DFT results

Formula; System; Theory; Remark; Energy of solution per Ce ion, fluorite CeO₂ taken up, monoclinic ZrO₂ given off [eV per Ce]
polar o-phase (Pca21) ZrO₂ (100) film with 6 layers of metal ions and vacuum on both sides; polar axis c, 1×2 cell, bare, doped with 1 Ce for Zr per 51 Å² cell, dopants in the outermost cation layer; one-shot HSE06 on r2SCAN+rVV10 orbitals and geometries; not checked against measurements; -0.319